First-principles data

We ran r²SCAN+U on orthorhombic ZrTiVO6 (space group Pca21, no. 29) and found that its calculated band-gap energy is 0.88 eV. We ran r2SCAN meta-GGA on monoclinic Zn2Ru2O5 (space group C2/m, no. 12) and found that its calculated band-gap energy is 0.77 eV. When orthorhombic BaYAuTeSe2 (space group Cmcm, no. 63) is calculated with HSE06 hybrid DFT, the calculated band-gap energy is 1.56 eV. We ran r2SCAN meta-GGA on orthorhombic AlTi2N3 (space group Cmcm, no. 63) and found that its calculated band-gap energy is 0.00 eV. When Mn2Ni3Si3 (space group Pbam) is calculated with r2SCAN meta-GGA, the calculated band-gap energy is 0.00 eV. We ran HSE06 hybrid DFT on tetragonal Pm3Ag2 (space group P4/mmm, no. 123) (remark: 4f levels left out) and found that its calculated band-gap energy is 0.00 eV. When monoclinic TiTcO4 (space group P21/c, no. 14) is calculated with HSE06 hybrid DFT, the calculated band-gap energy is 1.75 eV. When CaB2O4(II) is calculated with DD-r²SCANH, the calculated band-gap energy is 9.95 eV.